formula & space group & case & theory & remark & result \\
\hline
Ru & P63/mmc & S migration by the interstitial mechanism, at the highest saddle for diffusion within the (001) plane, S next to 7 Ru & r²SCAN & rough, from a coarse k-mesh & relaxation volume 19.9 Å³ \\
cubic Y$_2$O$_3$ & - & $\mathrm{Hf_{Y}}$-$\mathrm{Al_{Y}}$, most stable geometry for each charge state & HSE06 & not checked against measurements & relaxation volume for q = -1, E$_F$ at the VBM -0.6 Å³; defect relaxation volume in charge state -1 at E$_F$ = E$_{CBM}$ -5.2 Å³; minimum dE_f/dε over defect orientations for biaxial tensile strain in the (001) plane, q = -1, E$_F$ at the VBM -41 meV/%; maximum dE_f/dε over defect orientations for biaxial tensile strain in the (001) plane, q = -1, E$_F$ at the VBM 55 meV/%; dE_f/dε for uniaxial stress ∥ [110] (ε > 0 in tension, q = -1, E$_F$ = E$_{VBM}$, min. over orientations) -45 meV/%; maximum strain derivative of the defect formation energy over orientations, uniaxial tension along [110], charge state -1, Fermi level at the VBM 75 meV/% \\
Si-I & - & $\mathrm{F_{i}}$-$\mathrm{Pt_{Si}}$, most stable geometry for each charge state & r²SCAN & - & relaxation volume for q = +1, E$_F$ at the VBM 7.3 Å³; defect relaxation volume in charge state +1 at E$_F$ = E$_{CBM}$ 4.4 Å³; gradient of formation energy against tensile biaxial strain, (001) plane, charge +1, p-type limit (E$_F$ at VBM) -56 meV/%; dE_f/dε for uniaxial stress ∥ [110] (ε > 0 in tension, q = +1, E$_F$ = E$_{VBM}$, min. over orientations) -85 meV/%; maximum strain derivative of the defect formation energy over orientations, uniaxial tension along [110], charge state +1, Fermi level at the VBM 33 meV/% \\
3C-GaP & - & $\mathrm{V_{P}}$-$\mathrm{Mg_{Ga}}$, most stable geometry for each charge state & HSE06 & not checked against measurements & relaxation volume for q = -2, E$_F$ at the VBM -14.7 Å³; defect relaxation volume in charge state -2 at E$_F$ = E$_{CBM}$ -8.3 Å³; minimum dE_f/dε over defect orientations for biaxial tensile strain in the (001) plane, q = -2, E$_F$ at the VBM 19 meV/%; maximum dE_f/dε over defect orientations for biaxial tensile strain in the (001) plane, q = -2, E$_F$ at the VBM 238 meV/%; dE_f/dε for uniaxial stress ∥ [110] (ε > 0 in tension, q = -2, E$_F$ = E$_{VBM}$, min. over orientations) -24 meV/%; maximum strain derivative of the defect formation energy over orientations, uniaxial tension along [110], charge state -2, Fermi level at the VBM 143 meV/% \\
monoclinic HfO$_2$ & No. 14 & $\mathrm{C_{O}}$-$\mathrm{Ba_{Hf}}$, most stable geometry for each charge state & HSE06 & not checked against measurements & relaxation volume for q = +2, E$_F$ at the VBM 18.1 Å³; defect relaxation volume in charge state +2 at E$_F$ = E$_{CBM}$ 18.2 Å³; gradient of formation energy against tensile biaxial strain, (001) plane, charge +2, p-type limit (E$_F$ at VBM) -237 meV/%; formation energy strain slope, uniaxial tension ∥ [100], q = +2, E$_F$ − E$_{VBM}$ = 0 -35 meV/% \\
rhombohedral perovskite lanthanum aluminium oxide & - & Bi at the Al position, ground-state configuration in each charge state & HSE06 & rough, as the host's stress is far from linear; not checked against measurements & relaxation volume for q = +2, E$_F$ at the VBM 19.5 Å³; defect relaxation volume in charge state +2 at E$_F$ = E$_{CBM}$ 16.6 Å³; gradient of formation energy against tensile biaxial strain, (001) plane, charge +2, p-type limit (E$_F$ at VBM) -409 meV/%; formation energy strain slope, uniaxial tension ∥ [100], q = +2, E$_F$ − E$_{VBM}$ = 0 -90 meV/% \\
m-ZrO$_2$ & - & $\mathrm{Ta_{Zr}}$-$\mathrm{Ga_{Zr}}$, most stable geometry for each charge state & DD-r²SCAN & not checked against measurements & relaxation volume in charge state 0 -6.3 Å³; slope of the defect formation energy versus biaxial strain in the (001) plane (tensile positive) for charge state 0 230 meV/%; strain derivative of the defect formation energy under uniaxial tension along [100], charge state 0 43 meV/% \\
VC & No. 225 & interstitial F diffusion, kick-out geometry at rest (F replaces C, which is ejected), at the highest saddle point of 3D diffusion, 2 nearest-neighbour V, C host atoms relaxed off their sites & r²SCAN & run without spin, though r2SCAN would give the crystal moments; rough, from a coarse k-mesh & relaxation volume 21.6 Å³ \\
zinc-blende InP & No. 216 & $\mathrm{S_{P}}$-$\mathrm{Mg_{In}}$, most stable geometry for each charge state & DD-r²SCAN & - & relaxation volume in charge state 0 -2.6 Å³; slope of the defect formation energy versus biaxial strain in the (001) plane (tensile positive) for charge state 0 11 meV/%; dE_f/dε for uniaxial stress ∥ [110] (ε > 0 in tension, q = 0, min. over orientations) 4 meV/%; maximum ∂E$_{form}$/∂ε over orientations, uniaxial tension along [110] with lateral relaxation, charge state 0 6 meV/% \\
4H-SiC & - & $\mathrm{Cl_{C}}$-$\mathrm{Be_{Si}}$, most stable geometry for each charge state & r²SCAN & not checked against measurements & relaxation volume in charge state 0 8.3 Å³; slope of the defect formation energy versus biaxial strain in the (001) plane (tensile positive) for charge state 0 -224 meV/%; dE_f/dε for uniaxial stress ∥ [100] (ε > 0 in tension, q = 0, min. over orientations) -100 meV/%; maximum ∂E$_{form}$/∂ε over orientations, uniaxial tension along [100] with lateral relaxation, charge state 0 -75 meV/% \\
MgO & Fm-3m & F on O's site next to Ti on Mg's site, in its lowest form at each charge & DD-r²SCAN & a doubtful electronic state; not checked against measurements & relaxation volume in charge state 0 7.1 Å³ \\
α-Al$_2$O$_3$ & - & $\mathrm{Cu_{i}}$-$\mathrm{Ca_{Al}}$, most stable geometry for each charge state & HSE06 & not checked against measurements & relaxation volume in charge state 0 22.2 Å³; slope of the defect formation energy versus biaxial strain in the (001) plane (tensile positive) for charge state 0 -597 meV/%; strain derivative of the defect formation energy under uniaxial tension along [100], charge state 0 -209 meV/% \\
zircon-type HfSiO$_4$ & - & $\mathrm{N_{O}}$-$\mathrm{B_{Si}}$, most stable geometry for each charge state & r²SCAN & the pair may not be bound; not checked against measurements & relaxation volume for q = -2, E$_F$ at the VBM -1.9 Å³; defect relaxation volume in charge state -2 at E$_F$ = E$_{CBM}$ -9.8 Å³; gradient of formation energy against tensile biaxial strain, (001) plane, charge -2, p-type limit (E$_F$ at VBM) 34 meV/%; dE_f/dε for uniaxial stress ∥ [100] (ε > 0 in tension, q = -2, E$_F$ = E$_{VBM}$, min. over orientations) 14 meV/%; maximum strain derivative of the defect formation energy over orientations, uniaxial tension along [100], charge state -2, Fermi level at the VBM 18 meV/% \\
wurtzite GaN & No. 186 & $\mathrm{V_{Ga}}$-$\mathrm{Be_{Ga}}$, most stable geometry for each charge state & DD-r²SCAN & the spin is unsure; not checked against measurements & relaxation volume for q = -1, E$_F$ at the VBM -3.2 Å³; defect relaxation volume in charge state -1 at E$_F$ = E$_{CBM}$ -9.3 Å³; gradient of formation energy against tensile biaxial strain, (001) plane, charge -1, p-type limit (E$_F$ at VBM) 81 meV/%; dE_f/dε for uniaxial stress ∥ [100] (ε > 0 in tension, q = -1, E$_F$ = E$_{VBM}$, min. over orientations) 9 meV/%; maximum strain derivative of the defect formation energy over orientations, uniaxial tension along [100], charge state -1, Fermi level at the VBM 41 meV/% \\
RuSi & No. 221 & Br trapped at a vacancy of Si, bromine with 8 Ru and 6 Si in its coordination shell & r²SCAN & rough, from a coarse k-mesh & relaxation volume 9.4 Å³ \\
fcc Ni & - & $\mathrm{V_{Ni}}$-$\mathrm{Co_{Ni}}$, minimum-energy geometry along the jump path & GGA-PBEsol & a rival form or path lies close; the same calculation in RPBE missed its lab check & relaxation volume -3.8 Å³ \\
HfZrO4 & Pc & Sc on Hf's site next to Ta on Hf's site, an ordered alloy, in its lowest form at each charge & DD-r²SCAN & not checked against measurements & relaxation volume in charge state 0 -3.1 Å³; slope of the defect formation energy versus biaxial strain in the (001) plane (tensile positive) for charge state 0 63 meV/%; strain derivative of the defect formation energy under uniaxial tension along [100], charge state 0 14 meV/% \\
wurtzite AlN & P63mc & C on N's site next to Mg on Al's site, in its lowest form at each charge & r²SCAN & not checked against measurements & relaxation volume for q = -1, E$_F$ at the VBM 8.6 Å³; defect relaxation volume in charge state -1 at E$_F$ = E$_{CBM}$ 1.8 Å³; gradient of formation energy against tensile biaxial strain, (001) plane, charge -1, p-type limit (E$_F$ at VBM) -357 meV/%; formation energy strain slope, uniaxial tension ∥ [100], q = -1, E$_F$ − E$_{VBM}$ = 0 -127 meV/% \\
CuAu-I ordered InGaAs2 & P-4m2 & C on As's site next to C on As's site, an ordered alloy, in its lowest form at each charge & DD-r²SCAN & the pair may not be bound; not checked against measurements & relaxation volume for q = -2, E$_F$ at the VBM -56.6 Å³; defect relaxation volume in charge state -2 at E$_F$ = E$_{CBM}$ -88.5 Å³; gradient of formation energy against tensile biaxial strain, (001) plane, charge -2, p-type limit (E$_F$ at VBM) 317 meV/%; formation energy change per unit tensile strain under uniaxial stress along [100] (tetragonal axes), lowest value over orientations, q = -2, E$_F$ at the valence band maximum 144 meV/%; max ∂E$_{form}$/∂ε for uniaxial stress along tetragonal [100], tension positive, maximum taken over orientations, charge state q = -2, ε$_F$ = VBM 168 meV/% \\
zinc-blende CdTe & No. 216 & $\mathrm{V_{Te}}$-$\mathrm{As_{Te}}$, most stable geometry for each charge state & r²SCAN & not checked against measurements & relaxation volume for q = +1, E$_F$ at the VBM 16.3 Å³; defect relaxation volume in charge state +1 at E$_F$ = E$_{CBM}$ 29.1 Å³; minimum dE_f/dε over defect orientations for biaxial tensile strain in the (001) plane, q = +1, E$_F$ at the VBM -28 meV/%; maximum dE_f/dε over defect orientations for biaxial tensile strain in the (001) plane, q = +1, E$_F$ at the VBM -26 meV/%; dE_f/dε for uniaxial stress ∥ [110] (ε > 0 in tension, q = +1, E$_F$ = E$_{VBM}$, min. over orientations) -15 meV/%; maximum strain derivative of the defect formation energy over orientations, uniaxial tension along [110], charge state +1, Fermi level at the VBM -13 meV/% \\
c-In$_2$O$_3$ & - & $\mathrm{Mg_{In}}$-$\mathrm{Hf_{In}}$, most stable geometry for each charge state & HSEsol & not checked against measurements & relaxation volume for q = +1, E$_F$ at the VBM -4.4 Å³; defect relaxation volume in charge state +1 at E$_F$ = E$_{CBM}$ 1.2 Å³ \\
TaN & P-62m & C migration by the interstitial mechanism, at rest C takes a site of N and pushes that atom out, at the highest saddle for diffusion in three dimensions, C next to 1 N & r²SCAN & rough, from a coarse k-mesh & relaxation volume 10.8 Å³ \\
NiSi & Pnma & added S atom, having taken the site of one Ni, which it pushed off & r²SCAN & a host atom left its site as it relaxed; another form may be the real one; another form has nearly the same energy & point-defect relaxation volume from a 192-site supercell calculation 20.1 Å³; d$_{min}$(defect–Ni) 2.21 Å; Bader charge on the S point-defect atom -1.38 e \\
alpha-quartz GeO$_2$ & - & $\mathrm{Al_{Ge}}$-$\mathrm{Al_{Ge}}$, most stable geometry for each charge state & r²SCAN & the pair may not be bound; not checked against measurements & relaxation volume for q = -2, E$_F$ at the VBM 3.7 Å³; defect relaxation volume in charge state -2 at E$_F$ = E$_{CBM}$ -9.7 Å³; gradient of formation energy against tensile biaxial strain, (001) plane, charge -2, p-type limit (E$_F$ at VBM) -40 meV/%; dE_f/dε for uniaxial stress ∥ [100] (ε > 0 in tension, q = -2, E$_F$ = E$_{VBM}$, min. over orientations) -18 meV/%; maximum strain derivative of the defect formation energy over orientations, uniaxial tension along [100], charge state -2, Fermi level at the VBM -10 meV/% \\
rutile SnO$_2$ & No. 136 & $\mathrm{Nb_{Sn}}$-$\mathrm{In_{Sn}}$, most stable geometry for each charge state & HSEsol & not checked against measurements & relaxation volume for q = +1, E$_F$ at the VBM 2.7 Å³; defect relaxation volume in charge state +1 at E$_F$ = E$_{CBM}$ 11.3 Å³ \\
WSi$_2$ & No. 139 & off-center C on W's site & r²SCAN & - & point-defect relaxation volume from a 225-site supercell calculation 0.9 Å³; d$_{min}$(defect–Si) 1.78 Å; displacement of the C defect atom from its site center 1.17 Å; Bader charge on the C point-defect atom -2.99 e \\
diamond-cubic Ge & Fd-3m & Hg on Ge's site, in its lowest form at each charge & r²SCAN & the spin is unsure & relaxation volume in charge state 0 10.3 Å³; slope of the defect formation energy versus biaxial strain in the (001) plane (tensile positive) for charge state 0 -60 meV/%; dE_f/dε for uniaxial stress ∥ [110] (ε > 0 in tension, q = 0, min. over orientations) -56 meV/%; maximum ∂E$_{form}$/∂ε over orientations, uniaxial tension along [110] with lateral relaxation, charge state 0 -3 meV/% \\
Si2N2O & Cmc21 & interstitial Zr, in the lowest form on its migration path & r²SCAN & not checked against measurements & relaxation volume for q = +2, E$_F$ at the VBM 0.5 Å³; defect relaxation volume in charge state +2 at E$_F$ = E$_{CBM}$ 21.8 Å³ \\
MoP & No. 187 & $\mathrm{O_{i}}$ center, O at its preferred site, with 3 Mo and 6 P in its coordination shell & r²SCAN & rough, from a coarse k-mesh & relaxation volume 8.9 Å³ \\
Al$_3$Li & No. 221 & Cl at a vacancy of Al near Al on Li's site & r²SCAN & - & point-defect relaxation volume from a 216-site supercell calculation 13.0 Å³; d$_{min}$(defect–Li) 2.33 Å; Bader charge on the Cl point-defect atom -1.06 e \\
Ni2Al3 & P-3m1 & interstitial Br, most stable site, Br takes a site of Ni and pushes that atom out, Br next to 7 Al, host Ni displaced off the lattice sites & r²SCAN & rough, from a coarse k-mesh & relaxation volume 20.4 Å³ \\
VSi$_2$ & No. 180 & $\mathrm{O_{i}}$ center, alternative low-energy configuration, O coordinated to 2 Si and 1 V, 1.39 Å from the closest Si site of the defect-free lattice & r²SCAN & rough, from a coarse k-mesh & relaxation volume 10.8 Å³ \\